Compound	Symmetry	System	Theory	Static dielectric constant
PbZrCa2O6	R3	-	DFT-r2SCAN	18
RbIBrCl	R3m	-	DFT-r2SCAN	11
PdCs2H6	Fm-3m	at 3 GPa	DFT-r2SCAN	5
BeMgSe2	I-42d	-	SG4	8